Calculated properties

According to transition-state theory on r2SCAN+rVV10, MoO2Cl2 adsorbed on a full inhibitor layer of hexamethyldisilazane (bound by SiMe3(NHSiMe3) + H* → SiC3H9* + SiC3H11N; 2.8 per nm²), less one molecule per cell, on amorphous SiO2 with 4.1 OH per nm² (1.45 nm² cell) (remark: not checked against measurements; one patch of a glass that a learned potential made; the slab has a lower form; with estimated vibrations) has a log10 of the rate constant for non-dissociative desorption in s⁻¹ at 250 °C of 12.8. At the transition-state theory on rev-vdW-DF2//r2SCAN+rVV10 level, MoO2Cl2 adsorbed on a full inhibitor layer of butanethiol (bound by BuSH → C4H9S* + ½ H2; 6.1 per nm²) on bare Cu(111) (1.48 nm² cell) (remark: not checked against measurements; with estimated vibrations) shows a log10 of the rate constant for non-dissociative desorption in s⁻¹ at 250 °C of 12.9. At the transition-state theory on optB88-vdW//r2SCAN+rVV10 level, (cyclopentadienyl)tris(dimethylamido)hafnium adsorbed on a full inhibitor layer of 2,2,6,6-tetramethyl-3,5-heptanedione (enol) (bound by Hthd + NH2* → C11H19O2* + NH3; 1.7 per nm²) on amorphous Si3N4 film surface with NH2 and NH site densities of 4.3 and 4.3 nm⁻², respectively (slab cell with a surface area of 1.16 nm²) (remark: not checked against measurements; one patch of a glass that a learned potential made; the slab has a lower form; with estimated vibrations) shows a log10 of the rate constant for non-dissociative desorption in s⁻¹ at 150 °C of 8.3, a log10 of the rate constant for non-dissociative desorption in s⁻¹ at 250 °C of 10.4 and a log10 of the rate constant for non-dissociative desorption in s⁻¹ at 350 °C of 11.8. According to transition-state theory on optB88-vdW//r2SCAN+rVV10, tricarbonyl(2,3-dimethylbutadiene)ruthenium adsorbed on a full inhibitor layer of butanal (bound by butanal → C4H7O* + ½ H2; 3.8 per nm²), less one molecule per cell, on clean (0001) surface of ruthenium (slab cell with a surface area of 1.57 nm²) (remark: not checked against measurements; it binds more strongly between the inhibitors; with estimated vibrations) has a log10 of the rate constant for non-dissociative desorption in s⁻¹ at 150 °C of 11.8.